[HISS+SOC] Ca4SbTe2Cl [I4/mmm]: calculated band-gap energy = 2.11 eV
[DD-PBE0] ordered Mg0.5Hg0.5Te [Pmn2_1], at 1 GPa: calculated band-gap energy = 1.34 eV
[HISS+SOC] Ca2Pd [I4/mcm]: calculated band-gap energy = 0.00 eV
[LDA] RbLiMg3O4 [Cm]: calculated band-gap energy = 3.46 eV
[HSE06] ordered Sr0.2Ca0.8O [C2/m], -0.8% biaxial strain in the (001) plane: calculated band-gap energy = 5.14 eV
[evGW0@PBEsol] BaMgC2N4 [P2/m]: calculated band-gap energy = 4.44 eV
[r²SCAN] In2S2Te [I41md]: calculated band-gap energy = 1.99 eV
[optB86b-vdW] ordered AgMg0.5Hg0.5F3 [R3], on the lattice of Na2MgHgF6: calculated band-gap energy = 1.08 eV